First-principles data

[r2SCAN on HSE06 geometries] wurtzite AlN [P63mc, no. 186], calcium-for-aluminum substitution next to a vacant nitrogen site, charge -1, spin 1/2, about C1 symmetry, nucleus: N with 4 Al at 1.88 Å, 1.88 Å from the atom with the most spin: quadrupole coupling eQVzz/h of ¹⁴N = -0.13 MHz, net spin on the atom (in its Voronoi cell) = 0.037 electrons